Simulation summary

r2SCAN meta-GGA gives As12Ni16Y5Zr3 (P-62m) a ⟨V_Bader⟩(Y) of 14.7 Å³, a ⟨V_Bader⟩(Zr) of 13.1 Å³, a ⟨V_Bader⟩(Ni) of 13.0 Å³ and a ⟨V_Bader⟩(As) of 18.7 Å³.

r2SCAN+rVV10 predicts that Bi6Ca8Sr (R-3) has a ⟨V_Bader⟩(Sr) of 22.1 Å³, a ⟨V_Bader⟩(Ca) of 17.1 Å³ and a ⟨V_Bader⟩(Bi) of 63.4 Å³.

r2SCAN+rVV10 predicts that AlBaPtSr (R3m) has a ⟨V_Bader⟩(Ba) of 42.3 Å³, a ⟨V_Bader⟩(Sr) of 37.7 Å³, a ⟨V_Bader⟩(Pt) of 42.2 Å³ and a ⟨V_Bader⟩(Al) of 17.5 Å³.

r2SCAN meta-GGA predicts that Ga3Pd (Pnma) has a ⟨V_Bader⟩(Pd) of 18.7 Å³ and a ⟨V_Bader⟩(Ga) of 15.8 Å³.

r2SCAN+rVV10 predicts that C32H34N4O10 (P-1) has a ⟨V_Bader⟩(C) of 8.7 Å³, a ⟨V_Bader⟩(H) of 6.1 Å³, a ⟨V_Bader⟩(O) of 17.4 Å³ and a ⟨V_Bader⟩(N) of 10.9 Å³.

r2SCAN meta-GGA gives LaPt3AuB (P6/mmm) a ⟨V_Bader⟩(La) of 20.1 Å³, a ⟨V_Bader⟩(Pt) of 18.9 Å³, a ⟨V_Bader⟩(Au) of 20.0 Å³ and a ⟨V_Bader⟩(B) of 6.2 Å³.

r2SCAN+rVV10 gives PSe2Zr2 (R-3m) a ⟨V_Bader⟩(Zr) of 13.4 Å³, a ⟨V_Bader⟩(P) of 23.8 Å³ and a ⟨V_Bader⟩(Se) of 30.7 Å³.

r2SCAN+U predicts that MnO6TaTi (P4_2nm) has a ⟨V_Bader⟩(Mn) of 7.7 Å³, a ⟨V_Bader⟩(Ti) of 6.9 Å³, a ⟨V_Bader⟩(Ta) of 9.0 Å³ and a ⟨V_Bader⟩(O) of 12.5 Å³.

r2SCAN meta-GGA predicts that CaPt5Y4 (P4/mmm) has a ⟨V_Bader⟩(Ca) of 13.3 Å³, a ⟨V_Bader⟩(Y) of 14.2 Å³ and a ⟨V_Bader⟩(Pt) of 28.3 Å³.

r2SCAN meta-GGA predicts that B5Ca3ClH2Na2O18S2 (C2/c) has a ⟨V_Bader⟩(Na) of 9.0 Å³, a ⟨V_Bader⟩(Ca) of 11.9 Å³, a ⟨V_Bader⟩(H) of 2.0 Å³, a ⟨V_Bader⟩(B) of 1.3 Å³, a ⟨V_Bader⟩(S) of 3.4 Å³ and a ⟨V_Bader⟩(Cl) of 29.5 Å³.

r2SCAN meta-GGA predicts that Sc8PTe3Se3 (R-3m) has a ⟨V_Bader⟩(Sc) of 14.0 Å³, a ⟨V_Bader⟩(P) of 28.2 Å³, a ⟨V_Bader⟩(Te) of 39.3 Å³ and a ⟨V_Bader⟩(Se) of 31.8 Å³.

r2SCAN meta-GGA gives CuPd2Sn (Fm-3m) a ⟨V_Bader⟩(Pd) of 16.9 Å³, a ⟨V_Bader⟩(Cu) of 11.9 Å³ and a ⟨V_Bader⟩(Sn) of 15.8 Å³.

r2SCAN meta-GGA gives Ge3LaRu (I4mm) a ⟨V_Bader⟩(La) of 21.7 Å³, a ⟨V_Bader⟩(Ru) of 20.2 Å³ and a ⟨V_Bader⟩(Ge) of 19.3 Å³.

r2SCAN meta-GGA predicts that FeHfV (Imma) has a ⟨V_Bader⟩(Hf) of 15.1 Å³, a ⟨V_Bader⟩(V) of 13.7 Å³ and a ⟨V_Bader⟩(Fe) of 17.0 Å³.

r2SCAN meta-GGA gives As2Fr3O8Y (P-3m1) a ⟨V_Bader⟩(Fr) of 36.9 Å³, a ⟨V_Bader⟩(Y) of 12.6 Å³, a ⟨V_Bader⟩(As) of 7.5 Å³ and a ⟨V_Bader⟩(O) of 17.3 Å³.

r2SCAN meta-GGA predicts that ClCu6InO8 (Fm-3m) has a ⟨V_Bader⟩(Cu) of 10.4 Å³, a ⟨V_Bader⟩(In) of 10.8 Å³, a ⟨V_Bader⟩(Cl) of 28.1 Å³ and a ⟨V_Bader⟩(O) of 10.9 Å³.

r2SCAN meta-GGA predicts that CuSn2 (Pnma) has a ⟨V_Bader⟩(Cu) of 14.8 Å³ and a ⟨V_Bader⟩(Sn) of 24.7 Å³.

r2SCAN meta-GGA gives CdS14Si2Y6 (P3) a ⟨V_Bader⟩(Y) of 14.6 Å³, a ⟨V_Bader⟩(Cd) of 15.2 Å³, a ⟨V_Bader⟩(Si) of 5.3 Å³ and a ⟨V_Bader⟩(S) of 26.5 Å³.

r2SCAN meta-GGA gives Bi2CaO4 (Fdd2) a ⟨V_Bader⟩(Ca) of 11.9 Å³, a ⟨V_Bader⟩(Bi) of 19.6 Å³ and a ⟨V_Bader⟩(O) of 16.2 Å³.

r2SCAN+rVV10 predicts that I6In2Mg (R3) has a ⟨V_Bader⟩(Mg) of 6.6 Å³, a ⟨V_Bader⟩(In) of 24.4 Å³ and a ⟨V_Bader⟩(I) of 49.8 Å³.

r2SCAN+rVV10 predicts that AgBaSeTe2Y (Cmcm) has a ⟨V_Bader⟩(Ag) of 21.4 Å³, a ⟨V_Bader⟩(Ba) of 27.6 Å³, a ⟨V_Bader⟩(Y) of 16.1 Å³, a ⟨V_Bader⟩(Te) of 41.7 Å³ and a ⟨V_Bader⟩(Se) of 31.4 Å³.

r2SCAN meta-GGA gives Ni5Zn4 (I4/mmm) a ⟨V_Bader⟩(Ni) of 11.6 Å³ and a ⟨V_Bader⟩(Zn) of 11.6 Å³.

r2SCAN meta-GGA gives CoFeSc4 (P4/mmm) a ⟨V_Bader⟩(Sc) of 14.8 Å³, a ⟨V_Bader⟩(Fe) of 28.7 Å³ and a ⟨V_Bader⟩(Co) of 28.5 Å³.

r2SCAN+rVV10 predicts that Sb5SeY6 (C2/m) has a ⟨V_Bader⟩(Y) of 16.7 Å³, a ⟨V_Bader⟩(Sb) of 41.6 Å³ and a ⟨V_Bader⟩(Se) of 34.8 Å³.

r2SCAN meta-GGA gives AgSiYb (P-62m) a ⟨V_Bader⟩(Yb) of 15.9 Å³, a ⟨V_Bader⟩(Ag) of 20.8 Å³ and a ⟨V_Bader⟩(Si) of 22.6 Å³.

r2SCAN+rVV10 gives C6H18FeHgN4S5Sb2 (P-1) a ⟨V_Bader⟩(N) of 11.8 Å³, a ⟨V_Bader⟩(H) of 5.4 Å³, a ⟨V_Bader⟩(Hg) of 24.3 Å³, a ⟨V_Bader⟩(Fe) of 11.8 Å³, a ⟨V_Bader⟩(Sb) of 25.9 Å³ and a ⟨V_Bader⟩(C) of 7.6 Å³.

r2SCAN meta-GGA predicts that Rh6ZnP4 (P-6m2) has a ⟨V_Bader⟩(Rh) of 14.4 Å³, a ⟨V_Bader⟩(Zn) of 12.0 Å³ and a ⟨V_Bader⟩(P) of 12.7 Å³.

r2SCAN+rVV10 gives C18H16FNO2S2 (P-1) a ⟨V_Bader⟩(C) of 10.2 Å³, a ⟨V_Bader⟩(H) of 6.4 Å³, a ⟨V_Bader⟩(O) of 18.5 Å³, a ⟨V_Bader⟩(N) of 14.8 Å³, a ⟨V_Bader⟩(S) of 16.4 Å³ and a ⟨V_Bader⟩(F) of 16.4 Å³.

r2SCAN+rVV10 predicts that InSTeY (R3m) has a ⟨V_Bader⟩(Y) of 15.5 Å³, a ⟨V_Bader⟩(In) of 30.8 Å³, a ⟨V_Bader⟩(Te) of 39.8 Å³ and a ⟨V_Bader⟩(S) of 32.9 Å³.

r2SCAN+U gives CrMg14O16Zn (Pmmm) a ⟨V_Bader⟩(Mg) of 4.5 Å³, a ⟨V_Bader⟩(Zn) of 8.5 Å³, a ⟨V_Bader⟩(Cr) of 9.2 Å³ and a ⟨V_Bader⟩(O) of 13.8 Å³.

r2SCAN meta-GGA gives CaBi2NpO8 (Cmmm) a ⟨V_Bader⟩(Ca) of 12.1 Å³, a ⟨V_Bader⟩(Bi) of 15.8 Å³, a ⟨V_Bader⟩(Np) of 14.3 Å³ and a ⟨V_Bader⟩(O) of 15.3 Å³.

r2SCAN meta-GGA gives Ir2PdS4 (Pnma) a ⟨V_Bader⟩(Pd) of 18.5 Å³, a ⟨V_Bader⟩(Ir) of 16.1 Å³ and a ⟨V_Bader⟩(S) of 17.6 Å³.